* ClKO<sub>4</sub> [P4<sub>1</sub>2<sub>1</sub>2], treated as non-magnetic: r2SCAN meta-GGA mass density 2.61 g/cc, cohesive energy 2.98 eV per atom [measured: ClKO4 (rhombic, Pnma): density 2.52 g/cm³ (283 K)]